DFT results

## La4Ru (I41/amd)
r2SCAN meta-GGA results
number of electrons in occupied 5d states per La atom: 2.2
occupied La 5d band center relative to the Fermi level: -1.26 eV
number of electrons in occupied 4f states per La atom: 0.1
occupied La 4f band center relative to the Fermi level: -1.60 eV
number of electrons in occupied 4d states per Ru atom: 7.3
occupied Ru 4d band center relative to the Fermi level: -2.40 eV